Q: What does HSE06 ΔSCF on r²SCAN+rVV10 geometries give for an N atom (in NH2; bonded to 2 H, and to Si of the surface) of reacted NH (turned into NH2 (with H from the slab, on Si)) on Si0.5Ge0.5(100)-(2×1), with one H on each dimer atom (coverage 0.82 per nm²) (remark: not checked against measurements; one random arrangement of the alloy; other products may be lower)?
A: The N 1s binding energy shift relative to N bonded to 3 H in gas-phase NH3 is -2.49 eV.

Q: What does r²SCAN ΔSCF on HSE06 geometries give for an N atom (bonded to 1 Al at 1.90 Å and 3 Ga at 1.94 to 1.97 Å; 3.2 Å from the defect's centre; 1.6 Å into the Al0.25Ga0.75N from the interface at the N face (000-1) of GaN) at an N vacancy (charge +1; 1.6 Å into the Al0.25Ga0.75N from the interface at the N face (000-1) of GaN) in a stack of pseudomorphic Al0.25Ga0.75N on GaN(0001) (remark: atoms' shifts narrowly missed their lab check; one small model of the interface; the alloy is an ordered stand-in; includes this model's interface dipole)?
A: The N 1s core-level shift (CLS) from the mean binding energy inside the GaN in the absence of the defect is 0.26 eV.

Task: estimate the r²SCAN ΔSCF result for a P_Si-P_Si pair in sinoite (Si2N2O) (charge 0, atom: N with 1 P at 1.53 Å and 1 Si at 1.66 Å, 1.5 Å from the defect) (remark: such values missed their lab check).
Answer: N 1s core-level shift relative to the perfect crystal -1.33 eV, N 1s BE shift due to initial-state effects, relative to the perfect lattice -1.32 eV and final-state relaxation contribution to the N 1s BE shift from the perfect-lattice value -0.01 eV

Task: estimate the PBEsol ΔSCF on r²SCAN+rVV10 geometries result for an N atom (in C4H13N2OZr; bonded to 2 C and Zr, and to Ga of the surface) of the adsorbed product of the step O-Zr(NMe2)3* + H2O → O-Zr(NMe2)2(OH)* + HNMe2 (earlier: Zr(NMe2)4 binds at O-H and loses NMe2 as HNMe2) on amorphous InGaZnO4 with 6.9 OH per nm² (coverage 0.86 per nm²) (remark: not checked against measurements; one small patch, and a learned potential made the glass; the surface is metastable, as it has a lower form; the product may have lower forms).
Answer: N 1s BE shift vs. N bonded to 2 C and Zr in TDMAZ vapor 0.61 eV

Q: What does r²SCAN ΔSCF on HSE06 geometries give for an N atom (bonded to 1 H at 1.03 Å and 3 Si at 1.79 to 2.00 Å; bonded to the added H; 0.2 Å into the amorphous Si3N4 from the interface) at interstitial H (charge +1; 0.4 Å into the Si from the interface) in a stack of Si3N4/Si(001) (remark: atoms' shifts narrowly missed their lab check; one small model of the interface)?
A: The EB(N 1s, with defect) − EB(N 1s, same atom without defect) is 2.28 eV.

Task: estimate the r²SCAN ΔSCF result for an Au_i center in wurtzite GaN [P63mc] (charge +1, atom: N with 3 Ga at 1.90 to 2.04 Å and 1 Au at 1.97 Å, 2.0 Å from the defect) (remark: such values missed their lab check).
Answer: N 1s core-level shift relative to the perfect crystal 0.04 eV, N 1s BE shift due to initial-state effects, relative to the perfect lattice 0.19 eV and final-state relaxation contribution to the N 1s BE shift from the perfect-lattice value -0.15 eV

Q: What does r²SCAN ΔSCF on r²SCAN+rVV10 geometries give for a surface N atom (bonded to 3 Al, and to Ru of the adsorbate; level with the adsorbate-free surface's top heavy atom; one of 2 alike) beside adsorbed RuCp2 (with a ligand detached from its metal) on pristine AlN(10-10) (coverage 1.08 per nm²) (remark: its lab check passed, but had no case like this; partly dissociated, with a bond stretched by over 18%)?
A: The XPS chemical shift of N 1s from the substrate component is -0.32 eV, the initial-state component of the N 1s binding energy shift with respect to the substrate line is 0.01 eV and the final-state contribution to the N 1s core-level shift relative to the substrate peak is -0.33 eV.

Task: estimate the HSE06 ΔSCF on r²SCAN+rVV10 geometries result for an N atom (in C6H19AlN3; bonded to 2 C and Al) of reacted Al(NMe2)3 (turned into C6H19AlN3 (with H from the slab, on Hf and O)) on amorphous HfO2 with 6.7 OH per nm² (coverage 0.84 per nm²) (remark: not checked against measurements; one small patch, and a learned potential made the glass; other products may be lower).
Answer: N 1s ΔBE vs. N bonded to 2 C and Al in the gas-phase TDMAA monomer -0.17 eV

Q: What does PBEsol ΔSCF on r²SCAN+rVV10 geometries give for an N atom (in C4H12GaN2; bonded to 2 C and Ga) of the adsorbed product of the step O-H* + Ga(NMe2)3 → O-Ga(NMe2)2* + HNMe2 on hydroxylated wz-ZnO(0001) (5.6 μ-OH nm⁻²) (coverage 0.92 per nm²) (remark: not checked against measurements; the slab has an unscreened polarization field; the product may have lower forms)?
A: The core-level N 1s binding-energy shift (relative to N bonded to 2 C and Ga in gaseous Ga(NMe2)3) is -2.73 eV.

Q: What does r²SCAN ΔSCF give for a F_O-N_O pair in hexagonal La2O3 [P-3m1] (charge 0, on the O site with 6 La at 2.73 Å and the O site with 4 La at 2.37 to 2.45 Å, atom: N with 4 La at 2.33 to 2.41 Å and 3 O at 2.97 to 2.99 Å, part of the defect) (remark: such values missed their lab check)?
A: The N 1s BE shift referenced to the nitrogen-on-oxygen defect with charge -1 is 0.14 eV, the initial-state contribution to the N 1s core-level shift relative to substitutional N on the O site in charge state -1 is 0.15 eV and the core-hole screening contribution to the N 1s binding-energy shift with respect to substitutional N_O with charge -1 is -0.01 eV.

Q: What does RPBE ΔSCF on r²SCAN+rVV10 geometries give for an N atom (bonded to C and W) of intact adsorbed W(NtBu)2(NMe2)2 on bare Cu(111) surface (coverage 0.67 per nm²) (remark: not checked against measurements; a charge-transfer final state, so the main line may lie higher)?
A: The core-level N 1s binding-energy shift (relative to N bonded to C and W in gaseous W(NtBu)2(NMe2)2, after adding the adsorbate-free surface's work function) is -0.05 eV.

Q: What does r²SCAN ΔSCF give for an N atom (bonded to 3 Ti at 2.07 to 2.24 Å and 2 Hf at 2.09 to 2.23 Å; 0.0 Å from the defect's centre; 1.5 Å outside the electrode's outer plane that the polarization points towards) at an O vacancy (1.5 Å outside the electrode's outer plane that the polarization points towards) in a stack of orthorhombic Hf0.5Zr0.5O2 sandwiched between two TiN(111) electrodes with 5.6 extra O/nm² (remark: atoms' shifts narrowly missed their lab check; one small model of the interface; the oxide has a head-to-head domain wall; includes a wider rearrangement of the stack; atoms move off their sites)?
A: The EB(N 1s, with defect) − EB(N 1s, same atom without defect) is -0.37 eV.

Task: estimate the HSE06 ΔSCF on r²SCAN+rVV10 geometries result for an N atom (bonded to 2 C) of intact adsorbed 1,2,4-triazole on hydroxylated monoclinic ZrO2(-111) surface (4.5 bridging OH/nm²) (coverage 0.75 per nm²) (remark: not checked against measurements).
Answer: core-level N 1s binding-energy shift (relative to N bonded to 2 C in gaseous triazole) -0.79 eV

Task: estimate the PBEsol ΔSCF on r²SCAN+rVV10 geometries result for an N atom (in C6H16HfN2; bonded to 2 C and Hf; one of 2 alike) of the adsorbed product of the step O-Hf(NEtMe)3* + H → O-Hf(NEtMe)2* + HNEtMe (earlier: Hf(NEtMe)4 binds at O-H and loses NEtMe as HNEtMe) on α-cristobalite SiO2(101) with 4.9 Q³ silanols/nm² (coverage 0.61 per nm²) (remark: not checked against measurements; the product may have lower forms).
Answer: nitrogen 1s core-level shift (CLS) from the N site with 2 C and one Hf as nearest neighbours in an isolated Hf(NEtMe)4 molecule 0.17 eV

Task: estimate the PBEsol ΔSCF on HSE06 geometries result for an N atom (bonded to 2 H at 1.03 to 1.04 Å, 1 Si at 1.79 Å and 1 Ga at 1.99 Å; bonded to the added H; 1.2 Å into the amorphous Si3N4 from the interface at the metal face (0001) of Al0.25Ga0.75N) at interstitial H (charge +1; 1.8 Å into the amorphous Si3N4 from the interface at the metal face (0001) of Al0.25Ga0.75N) in a stack of Si3N4/Al0.25Ga0.75N stack with interfaces on the polar Al0.25Ga0.75N faces (remark: atoms' shifts narrowly missed their lab check; one small model of the interface; includes a wider rearrangement of the stack; a bond of the stack has broken; includes this model's interface dipole; not converged with the cell's size).
Answer: N 1s core-level shift (CLS) from the mean binding energy inside the Al0.25Ga0.75N in the absence of the defect 1.53 eV and initial-state N 1s CLS vs. the mean line of the defect-free Al0.25Ga0.75N interior 0.62 eV

Task: estimate the r²SCAN ΔSCF on HSE06 geometries result for an N atom (bonded to 1 N at 1.52 Å, 2 Si at 1.90 to 1.92 Å and 1 Ga at 2.14 Å; 0.0 Å from the defect's centre; 1.4 Å into the amorphous Si3N4 from the interface at the Ga face (0001) of GaN) at an N dangling bond (backed by two Si and one Ga) (charge +1; 1.4 Å into the amorphous Si3N4 from the interface at the Ga face (0001) of GaN) in a stack of Si3N4 on the polar faces of GaN (remark: atoms' shifts narrowly missed their lab check; one small model of the interface).
Answer: EB(N 1s, with defect) − EB(N 1s, same atom without defect) 1.82 eV

Q: What does PBEsol ΔSCF on r²SCAN+rVV10 geometries give for an N atom (bonded to H and 2 C, and to Ti of the surface) of intact adsorbed HNEtMe on pristine TiN(100) (coverage 0.86 per nm²) (remark: not checked against measurements; the hole is probably overscreened in this small cell)?
A: The core-level N 1s binding-energy shift (relative to N bonded to H and 2 C in gaseous HNEtMe, after adding the adsorbate-free surface's work function) is -0.92 eV.

Q: What does r²SCAN ΔSCF on r²SCAN+rVV10 geometries give for an N atom (bonded to 2 C and Si, and to Mg of the surface) of intact adsorbed SiH3(NMe2) on bare MgO(100) (coverage 0.71 per nm²) (remark: not checked against measurements)?
A: The core-level N 1s binding-energy shift (relative to N bonded to 2 C and Si in gaseous SiH3(NMe2)) is -1.30 eV, the initial-state part of the N 1s shift (relative to N bonded to 2 C and Si in gaseous SiH3(NMe2)) is -0.02 eV and the final-state (screening) part of the N 1s shift (relative to N bonded to 2 C and Si in gaseous SiH3(NMe2)) is -1.28 eV.

Q: What does HSE06 ΔSCF give for an N atom (bonded to 4 Ga at 1.91 to 1.99 Å; 2.1 Å from the defect's centre; 1.5 Å into the GaN from the interface at the Ga face (0001) of GaN) at a Ga dangling bond (backed by three N) with added O (charge -1; 0.2 Å into the GaN from the interface at the Ga face (0001) of GaN) in a stack of SiO2/GaN stack with interfaces on the polar GaN faces (remark: atoms' shifts narrowly missed their lab check; one small model of the interface)?
A: The EB(N 1s, with defect) − EB(N 1s, same atom without defect) is -0.94 eV.

Task: estimate the r²SCAN ΔSCF on r²SCAN+rVV10 geometries result for an N atom (in C2H6N; bonded to 2 C, and to 2 Ga of the surface) of reacted SiMe2(NMe2)2 (split into C4H12NSi (on Ga and O) and C2H6N (on Ga)) on bare β-Ga2O3(010) (coverage 0.73 per nm²) (remark: not checked against measurements; the surface is metastable, as it has a lower form; other products may be lower).
Answer: N 1s XPS chemical shift vs. N bonded to 2 C and one Si in gas-phase BDMADMS 1.33 eV, initial-state N 1s CLS (ref.: N bonded to 2 C and Si in gas-phase BDMADMS) 3.07 eV and final-state effect on the nitrogen 1s binding energy shift measured from N with 2 C and one Si as bonded neighbours in Me2Si(NMe2)2 vapour -1.74 eV

Q: What does r²SCAN ΔSCF on r²SCAN+rVV10 geometries give for an N atom (bonded to 2 H and C, and to Ir of the surface; donating 2 H bonds to O) of intact adsorbed tBuNH2 on Ir(111)-(2×2)-O (θ = 1/4, fcc sites) (coverage 0.98 per nm²) (remark: not checked against measurements)?
A: The core-level N 1s binding-energy shift (relative to N bonded to 2 H and C in gaseous tBuNH2, after adding the adsorbate-free surface's work function) is 0.43 eV, the initial-state part of the N 1s shift (relative to N bonded to 2 H and C in gaseous tBuNH2, after adding the adsorbate-free surface's work function) is 3.45 eV and the final-state (screening) part of the N 1s shift (relative to N bonded to 2 H and C in gaseous tBuNH2, after adding the adsorbate-free surface's work function) is -3.02 eV.

Task: estimate the PBEsol ΔSCF on HSE06 geometries result for an N atom (bonded to 3 Ga at 1.83 to 1.85 Å; 2.2 Å from the defect's centre; 1.3 Å into the GaN from the interface at the Ga face (0001) of GaN) at a Ga vacancy (charge -3; 3.4 Å into the GaN from the interface at the Ga face (0001) of GaN) in a stack of Al2O3 on GaN(0001) (remark: atoms' shifts narrowly missed their lab check; one small model of the interface; the glass has partly ordered; includes a wider rearrangement of the stack).
Answer: N 1s core-level shift (CLS) from the mean binding energy inside the GaN in the absence of the defect -2.12 eV, initial-state N 1s CLS vs. the mean line of the defect-free GaN interior -2.29 eV and core-hole screening term in the nitrogen 1s photoemission shift from the mean line inside the GaN before the defect is introduced 0.17 eV

Q: What does PBEsol ΔSCF on r²SCAN+rVV10 geometries give for an N atom (bonded to 2 C and Si, and to Mo of the surface) of intact adsorbed SiH3(NEt2) on bare Mo(110) surface (coverage 0.89 per nm²) (remark: not checked against measurements; at best metastable, as a reacted form is lower)?
A: The core-level N 1s binding-energy shift (relative to N bonded to 2 C and Si in gaseous SiH3(NEt2), after adding the adsorbate-free surface's work function) is -0.56 eV.

Q: What does r²SCAN ΔSCF on r²SCAN+rVV10 geometries give for an N atom (in C7H13HfN2; bonded to 2 C and Hf; accepting an H bond from N) of the adsorbed product of the step N-Hf(C5H5)(NMe2)2* + NH3 → N-Hf(C5H5)(NH2)(NMe2)* + HNMe2 (earlier: HfCp(NMe2)3 binds at N-H and loses NMe2 as HNMe2) on β-Si3N4(0001) with 6.0 NH2 and 6.0 NH per nm² (coverage 0.67 per nm²) (remark: not checked against measurements; the product may have lower forms)?
A: The core-level shift of N 1s, referenced to N bonded to 2 C and Hf in isolated HfCp(NMe2)3, mean of 3 such atoms is -1.05 eV, the initial-state part of the N 1s shift relative to N bonded to 2 C and Hf in gaseous HfCp(NMe2)3, a mean over 3 such atoms is -0.30 eV and the final-state (screening) part of the N 1s shift relative to N bonded to 2 C and Hf in gaseous HfCp(NMe2)3, a mean over 3 such atoms is -0.75 eV.

Task: estimate the r²SCAN ΔSCF result for Hf on Al's site next to N on O's site in α-Al2O3 [R-3c] (charge 0, atom: N with 3 Al at 1.84 to 1.94 Å and 1 Hf at 2.01 Å, part of the defect) (remark: such values missed their lab check).
Answer: N 1s BE shift referenced to the nitrogen-on-oxygen defect with charge -1 0.95 eV, initial-state contribution to the N 1s core-level shift relative to substitutional N on the O site in charge state -1 1.26 eV and core-hole screening contribution to the N 1s binding-energy shift with respect to substitutional N_O with charge -1 -0.31 eV

Task: estimate the r²SCAN ΔSCF on HSE06 geometries result for an N atom (bonded to 1 H at 1.03 Å and 3 Si at 1.84 to 1.87 Å; bonded to the added H; 1.1 Å into the 4H-SiC from the interface) at interstitial H (charge +1; 1.9 Å into the 4H-SiC from the interface) in a stack of 4H-SiC(11-20) surface covered with nitrided SiO2 (remark: atoms' shifts narrowly missed their lab check; one small model of the interface).
Answer: EB(N 1s, with defect) − EB(N 1s, same atom without defect) 2.39 eV

Q: What does RPBE ΔSCF on r²SCAN+rVV10 geometries give for an N atom (bonded to 2 C, and to Pd of the surface) of intact adsorbed pyridine on bare Pd(111) surface (coverage 0.95 per nm²) (remark: not checked against measurements)?
A: The core-level N 1s binding-energy shift (relative to N bonded to 2 C in gaseous pyridine, after adding the adsorbate-free surface's work function) is -1.55 eV.

Task: estimate the PBEsol ΔSCF on r²SCAN+rVV10 geometries result for an N atom (in C8H24HfN4; bonded to 2 C and Hf; one of 3 alike) of reacted Hf(NMe2)4 (turned into C8H24ClHfN4 (with Cl from the slab, on Ge)) on Ge(100)-(2×1) with two Cl atoms per dimer, one at each end (coverage 0.78 per nm²) (remark: not checked against measurements; other products may be lower).
Answer: N 1s XPS peak shift in binding energy, with N bonded to 2 C and one Hf in vapor-phase Hf(NMe2)4 set to zero -0.20 eV

Task: estimate the RPBE ΔSCF on r²SCAN+rVV10 geometries result for an N atom (bonded to N) of intact adsorbed N2 on bare Co(0001) surface (coverage 1.19 per nm²) (remark: not checked against measurements).
Answer: N 1s XPS BE shift (ref. N bonded to N in N2 gas, adsorbate-free surface WF added) -6.19 eV

Q: What does HSE06 ΔSCF on r²SCAN geometries give for a Fe_B center in cubic BN (charge +1, atom: N with 3 B at 1.56 Å and 1 Fe at 1.74 Å, 1.7 Å from the defect) (remark: such values missed their lab check)?
A: The N 1s core-level shift relative to the perfect crystal is 0.73 eV.

Q: What does RPBE ΔSCF on r²SCAN+rVV10 geometries give for an N atom (in C6H18N3Ti; bonded to 2 C and Ti, and to W of the surface) of the adsorbed product of the step Ti(NMe2)4 → Ti(NMe2)3* + NMe2* on O(2×1)/W(110) with threefold-hollow adsorption at θ_O = 0.5 (coverage 0.88 per nm²) (remark: not checked against measurements; the product may have lower forms)?
A: The N 1s BE shift vs. N bonded to 2 C and Ti in Ti(NMe2)4(g) (adsorbate-free surface WF added) is 0.42 eV.

Q: What does RPBE ΔSCF on r²SCAN+rVV10 geometries give for an N atom (in C8H24N4Ta; bonded to 2 C and Ta; N-C 1.44 to 1.46 Å, N-Ta 2.04 Å) of reacted Ta(NMe2)5 (split into C8H24N4Ta (on Rh) and C2H6N (on Rh)) on bare Rh(111) (coverage 1.01 per nm²) (remark: not checked against measurements; other products may be lower)?
A: The core-level N 1s binding-energy shift (relative to N bonded to 2 C and Ta in gaseous Ta(NMe2)5, a mean over 5 such atoms, after adding the adsorbate-free surface's work function) is 0.07 eV.